Calculated properties

- TiMoSe$_4$ [Cm], 2D slab, layer count 1: rVV10 WF 5.7 eV
- Sn$_4$GeSi$_7$ [Cm], neutral Sn vacancy (site 4 of 4), 36-site supercell, all Δμ = 0 relative to the elemental phases: DFT-HSE06 (remark: doubtful: it includes the strain energy of another functional's geometry) energy of formation 1.0 eV
- Mg$_2$PdSn$_2$(001) slab [I4$_1$/amd], slab thickness = 4.9 Å: HISS (remark: doubtful) mean density of states in a window of roughly ±0.2 eV centred on E$_F$ 0.467 states/eV per atom
- Ga$_2$AlPSb$_2$ [I-4m2], neutral antisite Ga on the Sb sublattice, 30-site supercell, all Δμ = 0 relative to the elemental phases: DFT-HSE06 (remark: doubtful: it includes the strain energy of another functional's geometry) energy of formation 2.0 eV
- BaAu$_3$Si [I4mm], neutral interstitial C, 25-site supercell, all Δμ = 0 relative to the elemental phases: vdW-DF-C09 (remark: doubtful: it includes the strain energy of another functional's geometry) energy of formation 4.1 eV
- Y3NbO7 [C2221]: MACE-MPA-0+D3(BJ) (machine-learned potential) shear modulus (VRH average) 75.66 GPa, Young's modulus E in the Hill approximation 192.5 GPa, maximum zone-centre vibrational frequency of the computational cell 816.2 1/cm, Poisson's ratio (Voigt–Reuss–Hill average) 0.272, polycrystalline longitudinal elastic wave velocity v$_l$ 6.770 km/s, v$_t$ (polycrystal) 3.787 km/s; vs observed: Y3NbO7 (Fm-3m): Young's modulus = 236 GPa
- TiTa$_2$V$_3$C$_3$ [P3m1], W replacing vanadium (site 1 of 3), 1-in-12 replacement: WC (remark: doubtful: it includes the strain energy of another functional's geometry) substitution energy 0.3 eV
- Ca2ZnNAs [P4/mmm], P substituting for As, 12.5% P: DFT-HSE06 mean density of states in a window of roughly ±0.4 eV centred on E$_F$ 0.055 states/eV per atom
- Fr2Na3I5 [C2/m], (010) surface, 9.9 Å film: DFT-PBEsol conduction band minimum below the vacuum level 2.2 eV
- Ca$_2$NiCu [R3m]: MACE-MPA-0 (machine-learned potential) shear modulus (VRH average) 12.27 GPa, Young's modulus E in the Hill approximation 31.51 GPa, elastic stiffness constant C$_{11}$ 64.97 GPa, elastic stiffness constant C$_{12}$ 27.53 GPa, elastic stiffness constant C$_{13}$ 8.71 GPa, elastic stiffness constant C$_{33}$ 27.15 GPa
- AsP$_3$ [Pm], 2D slab, layer count 1: HSE06+D3(BJ) (remark: doubtful) conduction band minimum below the vacuum level 3.8 eV
- double perovskite dicesium sodium yttrium hexachloride, S replacing Cl, 1-in-24 replacement: DFT-PBEsol total spin moment per cell 1 μ_B, maximum local spin moment 0.665 μ_B